DFT results

tetragonal MnScAsO (P4/nmm, tetragonal), neutral native Sc interstitial, 32-atom cell by LDA => average DOS within approximately ±0.4 eV of the Fermi level 0.547 states/eV per atom, spin polarization near EF 7.66 %, maximum local spin moment 1.892 μB